Computed values

ordered In0.5Ga0.5S (I4/mcm) / optB86b-vdW / total magnetic moment per atom 0.00 μB/atom
LiZrIn2 (Cmmm) / r2SCAN meta-GGA / formation enthalpy -0.38 eV per atom